DFT results

Bi$_{2}$ScO$_{4}$Cl (P4/mmm) / r²SCAN + SOC / valence spin splitting 0.00 meV / valence spin splitting coefficient α 0.00 eV Å / conduction spin splitting 0.00 meV / conduction spin splitting coefficient α 0.00 eV Å
Ni$_{2}$MnGeO$_{6}$ (R3) / r²SCAN+U / hole mass (in the ab plane) 3.4 m_e / hole mass (along c) 2.6 m_e